First-principles data

We ran r2SCAN on W7Ta (space group No. 123) and found that its mean CLTE (100 K) is 2.8 10⁻⁶/K, its mean CLTE (200 K) is 4.0 10⁻⁶/K, its mean CLTE (300 K) is 4.2 10⁻⁶/K, its mean CLTE (400 K) is 4.4 10⁻⁶/K, its mean CLTE (500 K) is 4.4 10⁻⁶/K and its mean CLTE (700 K) is 4.4 10⁻⁶/K.

When CrB-type TaB is calculated with r2SCAN, the mean CLTE (1000 K) is 6.4 10⁻⁶/K and the mean CLTE (1300 K) is 6.5 10⁻⁶/K.

We ran r2SCAN on InGd3O6 (space group No. 148) and found that its mean CLTE (1000 K) is 7.8 10⁻⁶/K and its mean CLTE (1300 K) is 7.9 10⁻⁶/K.

When h-RuZrP (space group No. 189) is calculated with r2SCAN, the mean CLTE (100 K) is 5.0 10⁻⁶/K, the mean CLTE (200 K) is 7.6 10⁻⁶/K, the mean CLTE (300 K) is 8.4 10⁻⁶/K, the mean CLTE (400 K) is 8.8 10⁻⁶/K, the mean CLTE (500 K) is 8.9 10⁻⁶/K and the mean CLTE (700 K) is 9.1 10⁻⁶/K.